First-principles data

With r²SCAN, we obtain for CaPo (Fm-3m) an average ε∞ of 6.795, a mean long-wavelength refractive index of 2.607 and a refractive index difference ne − no of 0.000.

Calculations on Mg2Zn3STe4 (R3m) (+0.5% biaxial strain in the (11-20) plane) with CAM-B3LYP yield a calculated Eg of 4.53 eV.

With MACE-MPA-0 (machine-learned potential), we obtain for Ag2 Ge1 Te4 Zn1 (I-4) (strained +1.2% in shear between [100] and [001]) an energy relative to the unstrained structure of 0.255 meV per atom and a shear stress τ of 0.214 GPa.

With OFR2, we obtain for Ir1 Ru1 Se6 Sr1 (P312) an average volume per atom of 22.9 A^3/atom.